1. tetragonal BeAg2SiTe4 (I-4): r2SCAN+rVV10 root-mean-square displacement of Ag along one axis at 0 K 0.052 Å, root-mean-square displacement of Be along one axis at 0 K 0.073 Å, root-mean-square displacement of Si along one axis at 0 K 0.051 Å, root-mean-square displacement of Te along one axis at 0 K 0.041 Å
2. orthorhombic Al2CuMg (Cmcm): r2SCAN meta-GGA root-mean-square displacement of Mg along one axis at 0 K 0.063 Å, root-mean-square displacement of Cu along one axis at 0 K 0.043 Å, root-mean-square displacement of Al along one axis at 0 K 0.053 Å
3. trigonal LiKSO4: r2SCAN meta-GGA root-mean-square displacement of K along one axis at 0 K 0.064 Å, root-mean-square displacement of Li along one axis at 0 K 0.082 Å, root-mean-square displacement of S along one axis at 0 K 0.046 Å, root-mean-square displacement of O along one axis at 0 K 0.074 Å
4. orthorhombic VSnO4 (Cmmm): r2SCAN+U root-mean-square displacement of Sn along one axis at 0 K 0.030 Å, root-mean-square displacement of V along one axis at 0 K 0.038 Å, root-mean-square displacement of O along one axis at 0 K 0.053 Å